DFT results

SrIn2Al2 (space group I4/mmm) by DFT (r2SCAN) -> Sr 4d projected DOS at the Fermi level (states/eV per Sr atom) 0.18, In 5s projected DOS at the Fermi level (states/eV per In atom) 0.044, In 5p projected DOS at the Fermi level (states/eV per In atom) 0.20, Al 3p projected DOS at the Fermi level (states/eV per Al atom) 0.15
cubic Laves phase PuRh2 by DFT (r2SCAN) -> Pu 6d projected DOS at the Fermi level (states/eV per Pu atom) 0.30, Pu 5f projected DOS at the Fermi level (states/eV per Pu atom) 1.74, Rh 4d projected DOS at the Fermi level (states/eV per Rh atom) 0.59
yttrium palladium nitride Y2PdN2 (space group I4/mmm, no. 139) by DFT (r2SCAN) -> Y 4d projected DOS at the Fermi level (states/eV per Y atom) 0.009, Pd 4d projected DOS at the Fermi level (states/eV per Pd atom) 0.019, N 2p projected DOS at the Fermi level (states/eV per N atom) 0.006
TaVMn2Ir2Al2 (space group P-4m2) by DFT (r2SCAN) -> Ta 5d projected DOS at the Fermi level (states/eV per Ta atom) 0.029, V 3d projected DOS at the Fermi level (states/eV per V atom) 0.092, Mn 3d projected DOS at the Fermi level (states/eV per Mn atom) 0.074, Ir 5d projected DOS at the Fermi level (states/eV per Ir atom) 0.023, Al 3p projected DOS at the Fermi level (states/eV per Al atom) 0.003
shandite-type Ni3Pb2Se2 (space group R-3m) by DFT (r2SCAN) -> Ni 3d projected DOS at the Fermi level (states/eV per Ni atom) 0.74, Pb 6s projected DOS at the Fermi level (states/eV per Pb atom) 0.075, Pb 6p projected DOS at the Fermi level (states/eV per Pb atom) 0.16, Se 4p projected DOS at the Fermi level (states/eV per Se atom) 0.24
intermetallic Y2RuAl3 (space group P6_3/mmc, no. 194) by DFT (r2SCAN) -> Y 4d projected DOS at the Fermi level (states/eV per Y atom) 0.57, Ru 4d projected DOS at the Fermi level (states/eV per Ru atom) 0.53, Al 3p projected DOS at the Fermi level (states/eV per Al atom) 0.27
sodium nickel phosphide NaNi4P3 (space group P4/mmm, no. 123) by DFT (r2SCAN) -> Ni 3d projected DOS at the Fermi level (states/eV per Ni atom) 0.72, P 3p projected DOS at the Fermi level (states/eV per P atom) 0.44
Gd2Re2Si2B (space group C2/m) by DFT (r2SCAN) -> Gd 5d projected DOS at the Fermi level (states/eV per Gd atom) 0.51, Gd 4f projected DOS at the Fermi level (states/eV per Gd atom) 0.035, Re 5d projected DOS at the Fermi level (states/eV per Re atom) 0.83, Si 3p projected DOS at the Fermi level (states/eV per Si atom) 0.15, B 2p projected DOS at the Fermi level (states/eV per B atom) 0.15
silver nickel sulfide AgNiS2 (space group R-3m, no. 166) by DFT (r2SCAN) -> Ag 4d projected DOS at the Fermi level (states/eV per Ag atom) 0.078, Ni 3d projected DOS at the Fermi level (states/eV per Ni atom) 0.62, S 3p projected DOS at the Fermi level (states/eV per S atom) 0.55
ZnIn2 (space group Fm-3m) by DFT (r2SCAN) -> Zn 3d projected DOS at the Fermi level (states/eV per Zn atom) 0.011, In 5s projected DOS at the Fermi level (states/eV per In atom) 0.10, In 5p projected DOS at the Fermi level (states/eV per In atom) 0.35
strontium nickel zinc arsenide Sr2NiZn2As3 (space group P6_3/mmc, no. 194) by DFT (r2SCAN) -> Sr 4d projected DOS at the Fermi level (states/eV per Sr atom) 0.13, Ni 3d projected DOS at the Fermi level (states/eV per Ni atom) 1.42, Zn 3d projected DOS at the Fermi level (states/eV per Zn atom) 0.003, As 4s projected DOS at the Fermi level (states/eV per As atom) 0.006, As 4p projected DOS at the Fermi level (states/eV per As atom) 0.23
intermetallic LaY2Pt (space group Cmcm, no. 63) by DFT (r2SCAN) -> La 5d projected DOS at the Fermi level (states/eV per La atom) 0.98, La 4f projected DOS at the Fermi level (states/eV per La atom) 0.094, Y 4d projected DOS at the Fermi level (states/eV per Y atom) 0.89, Pt 5d projected DOS at the Fermi level (states/eV per Pt atom) 0.13
intermetallic SrMgIn (space group Pnma, no. 62) by DFT (r2SCAN) -> Sr 4d projected DOS at the Fermi level (states/eV per Sr atom) 0.68, In 5s projected DOS at the Fermi level (states/eV per In atom) 0.026, In 5p projected DOS at the Fermi level (states/eV per In atom) 1.22
Fr8Br4Cl3 (space group C2/m, no. 12) by r2SCAN+rVV10 -> Br 4p projected DOS at the Fermi level (states/eV per Br atom) 0.007, Cl 3p projected DOS at the Fermi level (states/eV per Cl atom) 0.003
Rh3Zn2Al (space group Cmmm) by DFT (r2SCAN) -> Rh 4d projected DOS at the Fermi level (states/eV per Rh atom) 0.47, Zn 3d projected DOS at the Fermi level (states/eV per Zn atom) 0.018, Al 3p projected DOS at the Fermi level (states/eV per Al atom) 0.17
Sr2Pd6AlAs (space group R-3m) by DFT (r2SCAN) -> Sr 4d projected DOS at the Fermi level (states/eV per Sr atom) 0.053, Pd 4d projected DOS at the Fermi level (states/eV per Pd atom) 0.11, Al 3p projected DOS at the Fermi level (states/eV per Al atom) 0.047, As 4s projected DOS at the Fermi level (states/eV per As atom) 0.001, As 4p projected DOS at the Fermi level (states/eV per As atom) 0.17
intermetallic YCrFe11 (space group Imm2, no. 44) by DFT (r2SCAN) -> Y 4d projected DOS at the Fermi level (states/eV per Y atom) 0.29, Cr 3d projected DOS at the Fermi level (states/eV per Cr atom) 0.39, Fe 3d projected DOS at the Fermi level (states/eV per Fe atom) 0.36
MoNi15Al4 (space group P4/mmm) by DFT (r2SCAN) -> Mo 4d projected DOS at the Fermi level (states/eV per Mo atom) 0.86, Ni 3d projected DOS at the Fermi level (states/eV per Ni atom) 0.50, Al 3p projected DOS at the Fermi level (states/eV per Al atom) 0.13
intermetallic NbVAu (space group Fmm2, no. 42) by DFT (r2SCAN) -> Nb 4d projected DOS at the Fermi level (states/eV per Nb atom) 0.63, V 3d projected DOS at the Fermi level (states/eV per V atom) 0.79, Au 5d projected DOS at the Fermi level (states/eV per Au atom) 0.12
intermetallic HfPdAg (space group P4/nmm, no. 129) by DFT (r2SCAN) -> Hf 5d projected DOS at the Fermi level (states/eV per Hf atom) 0.49, Pd 4d projected DOS at the Fermi level (states/eV per Pd atom) 0.086, Ag 4d projected DOS at the Fermi level (states/eV per Ag atom) 0.023
yttrium cobalt germanide Y3Co4Ge4 (space group Immm, no. 71) by DFT (r2SCAN) -> Y 4d projected DOS at the Fermi level (states/eV per Y atom) 0.56, Co 3d projected DOS at the Fermi level (states/eV per Co atom) 0.80, Ge 4s projected DOS at the Fermi level (states/eV per Ge atom) 0.016, Ge 4p projected DOS at the Fermi level (states/eV per Ge atom) 0.36
intermetallic HfTaNi4 (space group Imma, no. 74) by DFT (r2SCAN) -> Hf 5d projected DOS at the Fermi level (states/eV per Hf atom) 0.34, Ta 5d projected DOS at the Fermi level (states/eV per Ta atom) 0.38, Ni 3d projected DOS at the Fermi level (states/eV per Ni atom) 0.28
nickel zinc boride Ni3ZnB (space group P6_3/mmc, no. 194) by DFT (r2SCAN) -> Ni 3d projected DOS at the Fermi level (states/eV per Ni atom) 0.62, Zn 3d projected DOS at the Fermi level (states/eV per Zn atom) 0.010, B 2p projected DOS at the Fermi level (states/eV per B atom) 0.31
intermetallic Mn2CrAl (space group Fm-3m, no. 225) by DFT (r2SCAN) -> Mn 3d projected DOS at the Fermi level (states/eV per Mn atom) 0.49, Cr 3d projected DOS at the Fermi level (states/eV per Cr atom) 1.09, Al 3p projected DOS at the Fermi level (states/eV per Al atom) 0.32